According to DFT (LDA), Cd4S2SeTe [Pmm2, #25] (at 3 GPa) has an electronic density of states near the Fermi level (within about 0.2 eV) of 0.172 states/eV per atom.
According to DFT-PBEsol, LuMnCo [Imma] (on the lattice of ScMnCo) has an electronic density of states near the Fermi level (within about 0.2 eV) of 0.914 states/eV per atom, a spin polarization near the Fermi level of 9.63 % and a maximum local spin moment of 0.823 μ_B.
At the DFT-PBE level, Ga2TeS [R-3m, #166] shows an electronic density of states near the Fermi level (within about 0.2 eV) of 0.459 states/eV per atom and a mean magnitude of the group velocity on the Fermi surface of 7.956 10⁵ m/s.
At the DFT (r2SCAN) level, NiPd [P-6m2, #187] shows an electronic density of states near the Fermi level (within about 0.2 eV) of 1.362 states/eV per atom, a spin polarization near the Fermi level of -80.73 % and a maximum local spin moment of 0.939 μ_B.
At the DFT-PBE level, TiAl2 [Cmmm] (+1.5% uniaxial strain along [001]) shows an electronic density of states near the Fermi level (within about 0.2 eV) of 0.440 states/eV per atom, a strain energy of 1.684 meV/atom and an axial stress under uniaxial loading (tensile positive) of 2.263 GPa.
According to revPBE, LaCu4Ni [Cmmm, #65] (-3% biaxial strain in the (001) plane, other dimensions held) has an electronic density of states near the Fermi level (within about 0.2 eV) of 0.514 states/eV per atom.
According to DFT (LDA), NbWSe3Te [P3m1, #156] has an electronic density of states near the Fermi level (within about 0.2 eV) of 0.666 states/eV per atom.
According to DFT-PBE, Ti2Mo2CN3 [P3m1] (-1% uniaxial strain along [0001]) (remark: doubtful) has an electronic density of states near the Fermi level (within about 0.2 eV) of 0.545 states/eV per atom, a spin polarization near the Fermi level of -19.67 % and a maximum local spin moment of 0.334 μ_B.
According to PBE+D3(BJ), ReAsF [P-6m2] (at 1.5 GPa) has an electronic density of states near the Fermi level (within about 0.2 eV) of 0.658 states/eV per atom.
At the DFT-PBE level, Ru9Pt [P-6m2] (at 1.5 GPa) shows an electronic density of states near the Fermi level (within about 0.2 eV) of 0.868 states/eV per atom.
At the DFT-PBEsol level, RhCuAl [Fmmm] shows an electronic density of states near the Fermi level (within about 0.2 eV) of 0.608 states/eV per atom.
At the DFT-PBEsol level, SrCaRu2O6 [I-42m] shows an electronic density of states near the Fermi level (within about 0.2 eV) of 0.849 states/eV per atom.